With a calculation of effective masses (r²SCAN on HSE06's structure, without spin-orbit coupling), we obtain for AgAsNa2 (Cmcm, no. 63) a hole mass in the lightest direction of 0.53 mₑ, a hole mass in the heaviest direction of 1.66 mₑ, a holes' distance to the next band at their edge of 0.48 eV, an electrons' least distance to the next band, among the states near their edge of 0.07 eV, a holes' least distance to the next band, among the states near their edge of 0.16 eV and a mean mass of the heavier carrier in r2SCAN of 0.71 mₑ.